Q: What does DFT-PBE give for ordered Sc0.6Ga0.4N (I4/mmm, tetragonal)?
A: The calculated minimum direct energy gap is 0.430 eV.

Task: estimate the GLLB-SC result for SrPbAsBr (Pmm2, orthorhombic).
Answer: harmonic mean of the directional hole effective masses 0.957 m0